Calculated properties

Ge₂Bi₂STe₄ (R3m, No. 160), neutral V(Ge) center (next to 3 Te), supercell size: 36 atoms / r²SCAN / highest spin magnetic moment among all atomic sites: 0.006 μB
SrNi₂ZnF₈ (Cmmm, No. 65), (100) surface, t_film = 10.2 Å / r²SCAN / highest spin magnetic moment among all atomic sites: 1.760 μB
Li3MnO4 (Pmn21) / SOGGA / highest spin magnetic moment among all atomic sites: 1.618 μB
SrCaMnSe₃ (Cmcm, No. 63) / TM (remark: not the ground state) / highest spin magnetic moment among all atomic sites: 4.190 μB
V₂CdBr₆ (C2/m, No. 12), two-dimensional structure, 1-layer slab / r2SCAN+D3(BJ)-ATM (remark: not the ground state) / highest spin magnetic moment among all atomic sites: 2.709 μB
HfV2O7 (Pa-3), C substituting for O (next to 2 V), 1 in 28 / r2SCAN+D3(BJ)-ATM (remark: doubtful: differences from other cells or methods may come from unequal k-meshes, smearings or other settings) / highest spin magnetic moment among all atomic sites: 0.991 μB
Gd₃YO₆ (R-3, No. 148) / GGA-PBEsol / highest spin magnetic moment among all atomic sites: 6.846 μB
Sr₂LaFeO₆ (Fm-3m, No. 225) / B1WC (remark: not the ground state) / highest spin magnetic moment among all atomic sites: 2.695 μB
Rb2TlTb3S6 (C2/m) / HSE / highest spin magnetic moment among all atomic sites: 5.900 μB
InGa₂Al₃P₆ (P3m1, No. 156), neutral V(In) center, supercell size: 48 atoms / r2SCAN+rVV10 / highest spin magnetic moment among all atomic sites: 0.420 μB
ZrMoO₄ (I4₁/amd, No. 141), (110) surface, t_film = 8.8 Å / HSE / highest spin magnetic moment among all atomic sites: 1.437 μB
Fe₂P₂O₇ (C2/m, No. 12) / vdW-DF-cx / highest spin magnetic moment among all atomic sites: 3.641 μB
NiPbF₆ (R-3, No. 148) / r²SCAN / highest spin magnetic moment among all atomic sites: 1.745 μB
Ba₃NiN₂O (P4/mmm, No. 123), P(N) center, 1 in every 8 substituted / r²SCAN / highest spin magnetic moment among all atomic sites: 1.098 μB
SrV₃O₈ (C2/m, No. 12), (100) surface, t_film = 8.6 Å / HSE / highest spin magnetic moment among all atomic sites: 0.642 μB
VSnS₂Se₂ (P-3m1, No. 164) / HSE03 / highest spin magnetic moment among all atomic sites: 1.356 μB